| crystal | theory | remark | result |
|---|---|---|---|
| K/CdZnTe2(001) | r²SCAN | - | energy per unit interface area -1.98 J m⁻² |
| KNbO3/CaHfO3 heterojunction, pseudomorphic on SrTiO3(001) | a dielectric-dependent hybrid with spin–orbit coupling | this method failed a lab check: barrier for electrons | conduction band offset (second layer relative to the first layer) 3.525 eV |
| Al(001)/rutile-structured TiO2(101) stack | r2SCAN+rVV10 with HSE06 band edges | - | electron Schottky barrier 0.33 eV |
| P21/c LaVO4(010) on F-43m AlAs(110) | r2SCAN+rVV10 with HSE06 band edges | - | valence band offset (film relative to the substrate) -3.77 eV; conduction band offset (film relative to the substrate) -0.63 eV |
| Pt(001)/TaC(110) stack | r2SCAN+rVV10 | this method failed its lab check | work of separation W_sep 4.76 J m⁻²; interfacial work of adhesion (bounded above by 2γ of the metal) 4.76 J m⁻²; wetting angle 25 ° |
| interface between a-Al0.9Si0.1O1.55 and Ge | dielectric-dependent PBE0 | a learned potential made the glass; this method failed its lab check | calculated dielectric film band gap (E_g) 7.500 eV |
| P63/mmc Na3Sb(10-10) on C2/c Y2SiO5(11-1) | r2SCAN+rVV10 | - | work of separation W_sep 0.95 J m⁻²; shortest interatomic distance across the interface 2.20 angstrom; interface dipole potential step ΔV 0.27 eV |
| BP(110) on a BaSiN2(010) substrate | r2SCAN+rVV10 | - | work of separation W_sep 0.70 J m⁻²; shortest interatomic distance across the interface 3.43 angstrom; interface dipole potential step ΔV 2.99 eV |
| P42/mnm RuO2(110) on P21/c La2SiO5(010) | r2SCAN+rVV10 | - | shortest interatomic distance across the interface 1.96 angstrom; interface dipole potential step ΔV 0.80 eV |
| NiSb(10-11) on a PaAs(100) substrate | r2SCAN+rVV10 | - | work of separation W_sep 2.18 J m⁻²; shortest interatomic distance across the interface 2.47 angstrom; contact potential across the interface 1.22 eV |
| F-43m BAs(110) on I-42m Cu2CdSiTe4(110) | r2SCAN+rVV10 | - | work of separation W_sep 0.59 J m⁻²; shortest interatomic distance across the interface 2.12 angstrom; interface dipole potential step ΔV 0.12 eV |
| PbSnO3/SrSnO3 heterojunction, pseudomorphic on SrSnO3(001) | a dielectric-dependent hybrid with spin–orbit coupling | this method failed a lab check: barrier for electrons | conduction band offset (second layer relative to the first layer) 0.040 eV |